DFT results

Calculations on a (010)-oriented surface of gadolinium orthoniobate [C2/c] (5.5 Å film) with r2SCAN yield a surface energy of 1.21 J/m2. Calculations on CdSnO2 [P1] with r²SCAN+D3(BJ) yield a lattice constant a of 5.516 Å, a lattice constant b of 5.521 Å and a lattice constant c of 7.841 Å. With r2SCAN, we obtain for ordered LiMg0.5Cd1.5ScTe4 [C2] (remark: doubtful: it includes the strain energy of another functional's geometry) an energy of formation of -0.94 eV/atom. Calculations on a neutral vacancy on the Te sublattice in a sheet of ordered InTe0.5S0.5 (36-atom cell) with rev-vdW-DF2 (remark: doubtful) yield an electron affinity of 5.02 eV. With r2SCAN, we obtain for a (001)-oriented surface of Hf2IrPd [C2/m] (6.6 Å film) a surface energy of 2.08 J/m2. Calculations on a (110)-oriented surface of MgPt2Al [P4/mmm] (10.2 Å film) with PBEsol yield a density of states within about 0.2 eV of the Fermi level of 0.393 states/eV per atom. With MEAM (force field), we obtain for a (001)-oriented surface of CoNi [C2/m] (11.3 Å film) a surface energy of 1.83 J/m2. Calculations on S replacing P in BaV2P2 [I4/mmm] (1 in 10) with MVS yield a density of states within about 0.4 eV of the Fermi level of 0.629 states/eV per atom. With r2SCAN, we obtain for a neutral Zn-on-Ti antisite (site 2 of 2) in Ti3Pt2PdZnIn2 [Amm2] (27-atom cell) a density of states within about 0.4 eV of the Fermi level of 0.668 states/eV per atom. With HSE12s, we obtain for V12Al3Ge [Pmmm] (remark: doubtful: the cell isn't fully relaxed) a density of states within about 0.4 eV of the Fermi level of 0.808 states/eV per atom. With r2SCAN, we obtain for SnGe2Te6 [C2/c] a shortest distance between two atoms of 2.605 Å. Calculations on ordered MgIn1.5Ga0.5O4 [R-3m] with HSE06 yield a calculated widest gap near the Fermi level of 3.659 eV and a calculated gap between filled and empty levels of 3.659 eV. Calculations on Sc5Sb4Se [Immm] with LDA yield a density of states within about 0.2 eV of the Fermi level of 0.281 states/eV per atom. Calculations on Ta substituting for Zr in Sc3Zr3MnAs2 [P31m] (1 in 9) with r²SCAN+rVV10+SOC yield a density of states within about 0.4 eV of the Fermi level of 0.973 states/eV per atom. With LDA, we obtain for a neutral vacancy on the Na sublattice (site 1 of 2) in Na2CdMnCl6 [R3] (30-atom cell, from the pure elements) (remark: doubtful: it includes the strain energy of another functional's geometry) a defect formation energy of 3.60 eV. Calculations on Fe replacing Mg in α-dimagnesium tricarbide (1 in 16) with PBEsol (remark: doubtful) yield a calculated widest gap near the Fermi level of 0.230 eV.